First-principles data

r2SCAN+rVV10 run on TiSi2O6 in the amorphous state, reaction Si-O + NH3 → Si-NH2 + H-O of one molecule with one Si-O bond, at one 1.63 Å bond picked as typical, with the attacked Si bonded to 4 O, and the leaving O to 2 Si at an angle of 126° to the bond, before the molecule comes (remark: a learned potential made the glass) finished: atoms-in-molecules (AIM) charge on the Si undergoing attack = 3.25 e, partial charge (Bader) on the leaving O = -1.63 e
r2SCAN+rVV10 run on Si-rich a-SiN:H with 13 at.% H (Si52N56H16 model), reaction Si-H + NH3 → Si-NH2 + H2 of one molecule with one Si-H bond, at one 1.48 Å bond picked for a low transition state, with the attacked Si bonded to 1 H and 3 N, and the leaving H to 1 Si, before the molecule comes (remark: the glass is a bond-switching model) finished: atoms-in-molecules (AIM) charge on the Si undergoing attack = 2.98 e, partial charge (Bader) on the leaving H = -0.67 e
r2SCAN+rVV10 run on amorphous hydrogenated silicon carbide (a-SiC:H) containing 42 at.% hydrogen (Si40C44H60 model), reaction Si-CH3 + H2S → Si-SH + CH4 of one molecule with one Si-CH3 bond, at one 1.85 Å bond picked for a low transition state, with the attacked Si bonded to 4 C, and the leaving C to 3 H and 1 Si at angles of 105°, 111° and 116° to the bond, at the transition state (remark: the glass is a bond-switching model) finished: atoms-in-molecules (AIM) charge on the Si undergoing attack = 2.70 e, partial charge (Bader) on the leaving C = -0.42 e, net atomic charge of the molecule's S from Bader analysis = -0.49 e, Bader effective charge of the H atom that undergoes transfer = 0.06 e
r2SCAN+rVV10 run on amorphous SiOₓ with x = 1.75 (modelled as Si40O70), reaction Si-O + H2 → Si-H + H-O of one molecule with one Si-O bond, at one 1.63 Å bond picked as typical, with the attacked Si bonded to 3 O and 1 Si, and the leaving O to 2 Si at an angle of 144° to the bond, before the molecule comes (remark: the glass is a bond-switching model) finished: atoms-in-molecules (AIM) charge on the Si undergoing attack = 2.57 e, partial charge (Bader) on the leaving O = -1.64 e